oxygen-vacancy–hydrogen complex near the interface of an amorphous Al2O3 film on amorphous InGa3Zn2O8, distance from interface 1 into the amorphous InGa3Zn2O8: 4.9 Å by HISS (remark: one site in one model; a metastable level in HSE06; the glass itself may hold the carrier; the passivant doesn't stay bonded at the defect; includes a wider rearrangement of the stack; its depth differs with its charge; the same calculation in HSE06 missed its lab check) -> (+3/+2) charge transition level above the VBM of amorphous InGa3Zn2O8 3.61 eV
W_Ga-H complex near the a-HfO2/a-InGa3Zn2O8 interface, distance from interface 1 into the amorphous InGa3Zn2O8: 5.8 Å by HSE (remark: one site in one model; the glass itself may hold the carrier; includes a wider rearrangement of the stack; this method missed its lab check) -> (+4/+3) charge transition level above the VBM of amorphous InGa3Zn2O8 2.67 eV